| compound | symmetry | method | remark | energy of mixing from CaN6 and MgN6 in the Fddd structure [meV/atom] |
|---|---|---|---|---|
| Ca1 Mg1 N12 | No. 22 | LDA | doubtful: it includes the strain energy of another functional's geometry | 3.679 |